Calculated properties

[r²SCAN with semicore states] amorphous InGaZnO4 of low density (5.24 g/cm³), O atom (bonded to 2 In and 1 Zn at 1.94 to 2.19 Å), defect-free, quenched sample 8 (remark: such values missed their lab check; a learned potential made the glass): C_Q (e²qQ/h) of ¹⁷O = 5.28 MHz